| formula | symmetry | case | method | mean surface energy [J/m²] | mean tensile surface stress averaged over directions [N/m] |
|---|---|---|---|---|---|
| ZnRhF6 | R-3 | (0001) slab, terminated by 3 F over Rh and, on the other side, terminated by Zn over 3 F | r2SCAN meta-GGA | 0.62 | -1.5 |
| HoCuAl | P-62m | (0001) surface, ending in Ho3Cu over Cu2Al3 and, on the other side, ending in Cu2Al3 over Ho3Cu | r2SCAN meta-GGA | 1.62 | 0.9 |
| Fe3Co4Ga | P4/mmm | (101) slab, terminated by FeGa over 2 Co and, on the other side, terminated by 2 Co over 2 Fe | r2SCAN meta-GGA | 2.86 | 2.1 |
| BaPd3Cu2 | P6/mmm | (0001) surface, ending in BaCu2 over 3 Pd and, on the other side, ending in 3 Pd over BaCu2 | r2SCAN meta-GGA | 1.52 | 0.9 |
| Y3Rh3Ga8 | Immm | (011) slab, terminated by half a plane of Ga over Rh and, on the other side, terminated by half a plane of Ga over Ga and Y | r2SCAN meta-GGA | 1.41 | 0.8 |
| NdAuSn | P63mc | (0001) slab, terminated by Au over Sn and, on the other side, terminated by Nd over Sn | r2SCAN meta-GGA | 1.29 | 0.7 |
| β-MgPd3 | Pm-3m | (110) slab, terminated by MgPd over 2 Pd and, on the other side, terminated by 2 Pd over MgPd | r2SCAN meta-GGA | 1.60 | 1.3 |
| Fe3CoAl4 | P4/mmm | (001) slab, terminated by Fe over Al, Fe, Al and Co and, on the other side, terminated by Al over Fe, Al and Co | r2SCAN meta-GGA | 2.66 | 1.6 |